| Compound | Case | Method | Remark | Voronoi spin population of the atom [electrons] | p contribution to the site's PAW-sphere spin magnetisation [electrons] | d-orbital spin population in the atom's PAW sphere [electrons] |
|---|---|---|---|---|---|---|
| 3C-silicon carbide | oxygen replacing carbon (OC), 3C polytype, charge +1, spin 1/2, about Td symmetry, nucleus: Si with 4 C at 1.88 to 1.92 Å, 2.99 Å from the atom with the most spin, mean of 12 alike | HSE06 | the cell is far too small for this state | 0.009 | 0.001 | 0.002 |